[r2SCAN+rVV10] (001)-oriented orthorhombic calcium zirconium trioxide surface [Pnma]: IP = 6.2 eV